Computed values

Within LAK with a full core hole on r2SCAN geometries, a hydroxyl's O at interstitial H (charge +1) in amorphous ternary oxide containing indium and zinc in a mole ratio of 1 to 1 (remark: such values missed their lab check; a learned potential made the glass; some sites aren't minima in HSE06; most sites include a lasting rearrangement of the glass) is found to have an O K-edge absorption centroid shift relative to the same atom without the defect, averaged over 15 sites of 1.07 eV, a lowest value over 15 sites of the oxygen K-edge X-ray absorption centroid shift, referenced to the same atom without the defect of 0.74 eV, an O K-edge XANES centroid shift vs. the same atom without the defect (max of 15 sites) of 1.67 eV, an O K-edge XAS centroid shift std. dev. (1σ, 15 sites) of 0.27 eV, a ⟨ΔE<sub>centroid</sub>⟩ (O K-edge XAS, same atom with defect minus without, mean over the 5 sites bonded to 2 In and 1 Zn) of 1.12 eV and a shift of the centroid of the O K-edge absorption (relative to the same atom without the defect, mean over the 4 sites where it's bonded to 3 In) of 1.12 eV.

Within LAK with a full core hole on r2SCAN geometries, the O atom (of those within 4 Å) whose 1s level changes most at an O vacancy (charge +2) in amorphous In-Ga oxide (In:Ga = 1:1) (remark: such values missed their lab check; a learned potential made the glass; some sites include a lasting rearrangement of the glass) is found to have an O K-edge absorption centroid shift relative to the same atom without the defect, averaged over 16 sites of -0.02 eV, a lowest value over 16 sites of the oxygen K-edge X-ray absorption centroid shift, referenced to the same atom without the defect of -0.57 eV, an O K-edge XANES centroid shift vs. the same atom without the defect (max of 16 sites) of 0.59 eV, an O K-edge XAS centroid shift std. dev. (1σ, 16 sites) of 0.32 eV, a ⟨ΔE<sub>centroid</sub>⟩ (O K-edge XAS, same atom with defect minus without, mean over the 4 sites bonded to 2 In and 1 Ga) of 0.01 eV and a ⟨ΔE<sub>centroid</sub>⟩ (O K-edge XAS, same atom with defect minus without, mean over the 6 sites bonded to 1 In and 2 Ga) of 0.11 eV.

The O atom (of those within 4 Å) whose 1s level changes most at an O vacancy (charge 0) in amorphous InGaZnO<sub>4</sub> was studied in r2SCAN with half a core hole (remark: such values missed their lab check; a learned potential made the glass; some sites may ionize in a larger cell; some sites include a lasting rearrangement of the glass), where its O K-edge absorption centroid shift relative to the same atom without the defect, averaged over 64 sites equals -0.14 eV, its lowest value over 64 sites of the oxygen K-edge X-ray absorption centroid shift, referenced to the same atom without the defect equals -0.63 eV, its O K-edge XANES centroid shift vs. the same atom without the defect (max of 64 sites) equals 0.49 eV, its O K-edge XAS centroid shift std. dev. (1σ, 64 sites) equals 0.23 eV, its ⟨ΔE<sub>centroid</sub>⟩ (O K-edge XAS, same atom with defect minus without, mean over the 3 sites bonded to 2 Ga and 1 Zn) equals -0.19 eV and its ⟨ΔE<sub>centroid</sub>⟩ (O K-edge XAS, same atom with defect minus without, mean over the 6 sites bonded to 1 Ga and 2 Zn) equals 0.06 eV.

Within LAK with a full core hole on r2SCAN geometries, the O atom (of those within 4 Å) whose 1s level changes most at an O vacancy (charge +2) in amorphous In-Ga-Zn oxide (In:Ga:Zn = 5:1:6) (remark: such values missed their lab check; a learned potential made the glass; some sites aren't minima in HSE06; some sites include a lasting rearrangement of the glass) is found to have an O K-edge absorption centroid shift relative to the same atom without the defect, averaged over 16 sites of -0.09 eV, a lowest value over 16 sites of the oxygen K-edge X-ray absorption centroid shift, referenced to the same atom without the defect of -0.42 eV, an O K-edge XANES centroid shift vs. the same atom without the defect (max of 16 sites) of 0.19 eV and an O K-edge XAS centroid shift std. dev. (1σ, 16 sites) of 0.19 eV.

Within r2SCAN with a full core hole, the O atom (of those within 4 Å) whose 1s level changes most at an O vacancy (charge +2) in amorphous oxide with a metal composition of In:Ga:Zn = 1:1:2 (remark: such values missed their lab check; a learned potential made the glass; some sites aren't minima in HSE06; most sites include a lasting rearrangement of the glass) is found to have an O K-edge absorption centroid shift relative to the same atom without the defect, averaged over 16 sites of -0.03 eV, a lowest value over 16 sites of the oxygen K-edge X-ray absorption centroid shift, referenced to the same atom without the defect of -0.22 eV, an O K-edge XANES centroid shift vs. the same atom without the defect (max of 16 sites) of 0.32 eV and an O K-edge XAS centroid shift std. dev. (1σ, 16 sites) of 0.16 eV.

The O atom (of those within 4 Å) whose 1s level changes most at an O vacancy (charge 0) in amorphous oxide with a metal composition of In:Ga:Zn = 2:1:2 was studied in LAK with a full core hole on r2SCAN geometries (remark: such values missed their lab check; a learned potential made the glass; some sites may ionize in a larger cell), where its O K-edge absorption centroid shift relative to the same atom without the defect, averaged over 16 sites equals -0.01 eV, its lowest value over 16 sites of the oxygen K-edge X-ray absorption centroid shift, referenced to the same atom without the defect equals -0.33 eV, its O K-edge XANES centroid shift vs. the same atom without the defect (max of 16 sites) equals 0.20 eV, its O K-edge XAS centroid shift std. dev. (1σ, 16 sites) equals 0.15 eV, its ⟨ΔE<sub>centroid</sub>⟩ (O K-edge XAS, same atom with defect minus without, mean over the 4 sites bonded to 2 Ga and 1 Zn) equals 0.03 eV and its ⟨ΔE<sub>centroid</sub>⟩ (O K-edge XAS, same atom with defect minus without, mean over the 4 sites bonded to 2 In and 2 Zn) equals -0.05 eV.

Within r2SCAN with half a core hole, the O atom (of those within 4 Å) whose 1s level changes most at an O vacancy (charge 0) in amorphous In-Ga oxide (In:Ga = 3:1) (remark: such values missed their lab check; a learned potential made the glass; some sites may ionize in a larger cell; some sites aren't minima in HSE06; some sites include a lasting rearrangement of the glass) is found to have an O K-edge absorption centroid shift relative to the same atom without the defect, averaged over 14 sites of -0.09 eV, a lowest value over 14 sites of the oxygen K-edge X-ray absorption centroid shift, referenced to the same atom without the defect of -0.43 eV, an O K-edge XANES centroid shift vs. the same atom without the defect (max of 14 sites) of 0.39 eV, an O K-edge XAS centroid shift std. dev. (1σ, 14 sites) of 0.22 eV, a ⟨ΔE<sub>centroid</sub>⟩ (O K-edge XAS, same atom with defect minus without, mean over the 5 sites bonded to 2 In and 1 Ga) of -0.02 eV and a shift of the centroid of the O K-edge absorption (relative to the same atom without the defect, mean over the 4 sites where it's bonded to 3 In) of -0.08 eV.

Within r2SCAN with a full core hole, the O atom (of those within 4 Å) whose 1s level changes most at an O vacancy (charge 0) in amorphous oxide with a metal composition of In:Ga:Zn = 2:1:1 (remark: such values missed their lab check; a learned potential made the glass; some sites may ionize in a larger cell; some sites include a lasting rearrangement of the glass) is found to have an O K-edge absorption centroid shift relative to the same atom without the defect, averaged over 16 sites of -0.02 eV, a lowest value over 16 sites of the oxygen K-edge X-ray absorption centroid shift, referenced to the same atom without the defect of -0.53 eV, an O K-edge XANES centroid shift vs. the same atom without the defect (max of 16 sites) of 0.42 eV, an O K-edge XAS centroid shift std. dev. (1σ, 16 sites) of 0.23 eV, a ⟨ΔE<sub>centroid</sub>⟩ (O K-edge XAS, same atom with defect minus without, mean over the 3 sites bonded to 2 In and 1 Ga) of 0.20 eV and a ⟨ΔE<sub>centroid</sub>⟩ (O K-edge XAS, same atom with defect minus without, mean over the 4 sites bonded to 2 In and 1 Zn) of -0.05 eV.

Within LAK with a full core hole on r2SCAN geometries, the O atom (of those within 4 Å) whose 1s level changes most at an O vacancy (charge 0) in amorphous Ga<sub>2</sub>O<sub>3</sub> (remark: such values missed their lab check; a learned potential made the glass; some sites include a lasting rearrangement of the glass) is found to have an O K-edge absorption centroid shift relative to the same atom without the defect, averaged over 17 sites of -0.11 eV, a lowest value over 17 sites of the oxygen K-edge X-ray absorption centroid shift, referenced to the same atom without the defect of -0.48 eV, an O K-edge XANES centroid shift vs. the same atom without the defect (max of 17 sites) of 0.28 eV, an O K-edge XAS centroid shift std. dev. (1σ, 17 sites) of 0.21 eV, a shift of the centroid of the O K-edge absorption (relative to the same atom without the defect, mean over the 12 sites where it's bonded to 3 Ga) of -0.07 eV and a shift of the centroid of the O K-edge absorption (relative to the same atom without the defect, mean over the 3 sites where it's bonded to 4 Ga) of -0.10 eV.

Within LAK with a full core hole on r2SCAN geometries, a hydroxyl's O at interstitial H (charge +1) in amorphous In2O3 (remark: such values missed their lab check; a learned potential made the glass; some sites aren't minima in HSE06; some sites include a lasting rearrangement of the glass) is found to have an O K-edge absorption centroid shift relative to the same atom without the defect, averaged over 16 sites of 1.10 eV, a lowest value over 16 sites of the oxygen K-edge X-ray absorption centroid shift, referenced to the same atom without the defect of 0.59 eV, an O K-edge XANES centroid shift vs. the same atom without the defect (max of 16 sites) of 1.86 eV, an O K-edge XAS centroid shift std. dev. (1σ, 16 sites) of 0.33 eV, a shift of the centroid of the O K-edge absorption (relative to the same atom without the defect, mean over the 4 sites where it's bonded to 2 In) of 1.18 eV and a shift of the centroid of the O K-edge absorption (relative to the same atom without the defect, mean over the 11 sites where it's bonded to 3 In) of 1.06 eV.

Within r2SCAN with half a core hole, the O atom (of those within 4 Å) whose 1s level changes most at an O vacancy (charge +2) in amorphous In-Ga-Zn oxide (In:Ga:Zn = 1:2:1) (remark: such values missed their lab check; a learned potential made the glass; some sites include a lasting rearrangement of the glass) is found to have an O K-edge absorption centroid shift relative to the same atom without the defect, averaged over 16 sites of -0.10 eV, a lowest value over 16 sites of the oxygen K-edge X-ray absorption centroid shift, referenced to the same atom without the defect of -0.67 eV, an O K-edge XANES centroid shift vs. the same atom without the defect (max of 16 sites) of 0.84 eV and an O K-edge XAS centroid shift std. dev. (1σ, 16 sites) of 0.35 eV.